Computed values

The band of the rock of CH3 bonded to Si (mixed with the antisymmetric Si-C stretch of CH3 bonded to Si; the 2nd highest in wavenumber of 3 such; 2 modes per cell) at the reacting site before the step O-SiMe3* + AlMe2(OiPr) → O-AlMe(OiPr)* + SiMe4 (earlier: SiMe3(NMe2) binds at O-H and loses NMe2 as HNMe2) on alpha-cristobalite SiO2 (101) surface carrying 4.9 × 10¹⁴ single silanols/cm² (1.6 nm² supercell) was studied in PBEsol (remark: such values missed their lab check in r2SCAN+rVV10), where its harmonic vibrational frequency (intensity-weighted average) equals 740 cm-1.

Within r²SCAN+rVV10, Ba-doped polar orthorhombic Hf0.5Zr0.5O2 (Pca2₁) with Ba on 3.12% of cation sites and charge-compensating vacancies on 1.56% of O sites ((111) film, -1% biaxial strain, one Zr16Hf15BaO63 SQS) is found to have a mean Bader charge on Ba atoms of 1.52 e.

Within r2SCAN, Tc on Si's site in beta-Si3N4 [P63/m] (net spin 2 μB at charge -5 and 1 μB at charge -6) (remark: an unsure charge correction; this method missed its lab check) is found to have a (5-/6-) CTL above the VBM of 4.91 eV and a (5-/6-) CTL below the CBM of 0.08 eV.

Within r2SCAN, an O atom (bonded to 4 Ga; 3.87 Å from the defect) at an O vacancy (charge +2; the missing O was bonded to 3 Ga; nearest metals Ga at 1.9 Å, Ga at 2.2 Å, Ga at 2.6 Å, In at 2.8 Å and Ga at 3.1 Å) in a-InGaO (In:Ga = 1:2) (remark: such values missed their lab check; a learned potential made the glass; includes a lasting rearrangement of the glass; the sign means little, as η is near 1) is found to have a nuclear quadrupole coupling constant C_Q of ¹⁷O of -2.69 MHz and an electric field gradient asymmetry parameter of 0.99.

the reaction Ir(acac)3* → Ir(CH3C(O)CC(CH3)O)(acac)2* + H* on Ir(111) precovered with 23.0 B per nm² (1.61 nm² cell, acac: acetylacetonate) was studied in optB88-vdW//rev-vdW-DF2 (remark: the same calculation in rev-vdW-DF2 missed its lab check on clean surfaces' barriers; the layer has a lower arrangement that the search missed; the barrier may be too high, as the path starts above the reactants' lowest state; the search may have missed a lower arrangement of the layer), where its forward activation barrier from the adsorbed reactant equals 1.62 eV, its E_TS relative to the gas-phase reactant equals -0.52 eV and its E_TS(covered) − E_TS(clean), both relative to the gas phase equals 1.13 eV.

Within harmonic transition-state theory on optB88-vdW//rev-vdW-DF2, the reaction Ti(CH3)2Cp2* → Ti(CH2)(CH3)Cp2* + H* on Si-terminated C54-TiSi2(111) precovered with 8.8 Si per nm² (1.82 nm² surface supercell) (remark: the same calculation in rev-vdW-DF2 missed its lab check on clean surfaces' barriers; the search may have missed a lower arrangement of the layer; only an estimate, as no saddle converged; may be too fast, as any rise to the separated fragments isn't counted) is found to have a reactive sticking coefficient at 300 °C (log10) of -3.3.

the gas-phase protolysis Mo(CH2CHCH2)Cp(CO)2 + HBr → MoCpBr(CO)2 + CH3CHCH2 was studied in PW6B95-D3(BJ)//ωB97X-D3(BJ) (remark: the same calculation in ωB97M-V missed its lab check on transition metals' reaction enthalpies), where its molar reaction enthalpy Δ_rH at T = 298 K equals 2.3 kJ mol⁻¹.

Within RPBE on rescaled rev-vdW-DF2 geometries, F diffusion toward the bulk at the Si-terminated NiSi2(111) surface (5.9 F/nm² adlayer (3/cell), weakest-bound atom, subsurface ≤ 2.58 Å deep → 2.58–5.16 Å deep, most stable site of each range, rest on the surface) (remark: not checked against measurements; a whole plane shifted sideways, so it may depend on the slab's size) is found to have an overall barrier height excluding zero-point energy of 0.93 eV.

the surface reaction Pt(CH3)(CO)_ads → Pt(CO)_ads + CH3_ads over Pt(111) was studied in optB88-vdW//rev-vdW-DF2 (remark: the same calculation in rev-vdW-DF2 missed its lab check), where its forward activation barrier from the adsorbed reactant equals 0.48 eV.

Ta in place of one Si atom 2.1 Å below the Sc-terminated ScSi(010) surface (axes c < a < b, Ta relaxes off the site) was studied in r²SCAN+rVV10 on rescaled rev-vdW-DF2 geometries (remark: the same calculation in rev-vdW-DF2 missed its lab check on pure metals; a host atom moved far off its site; reference state: run without spin, though it may be magnetic), where its energy of segregation from the corresponding site 5.4 Å deep to this site (negative if favorable) equals -0.69 eV.

the Sn-O bond-breaking step in wet etching of a tin-oxo resist by aqueous HCl (cluster model Sn(OH)3-OSn(OH)2CH3) (3 more waters included explicitly, 1 mol dm⁻³ etchant with its components already associated, metal first takes up the new ligand) was studied in LC-ωPBE-D3(BJ)/SMD//B3LYP-D4 (remark: this method missed its lab check; the change with temperature is unreliable; the metal has fewer neighbors than in many solids, so may react far more easily than its film; the metal may hold too few waters; ωB97M-V's barriers on metals are below measured ones; forms with a further bridge, which can be much lower, were left out), where its log10 of the Eyring rate constant per bond (s⁻¹) at 80 °C and 1 M preassociated etchant equals 7.7.

Au(i) in Al3InP4 [P-43m] (ordered alloy) was studied in r2SCAN, where its gold Bader net charge at a total defect charge of +1 equals -0.64 e, its gold Bader net charge at a total defect charge of 0 equals -0.57 e and its gold Bader net charge at a total defect charge of -1 equals -0.56 e.